B3 MgS | derived from ABINIT (r²SCAN) and from the RPA on formation and cohesion (on r²SCAN's orbitals) | random-phase approximation energy of formation relative to the DFT value -0.07 eV/atom
LiTl2InF6 in Fm-3m, (110) surface | r2SCAN | surface energy σ 0.31 J/m²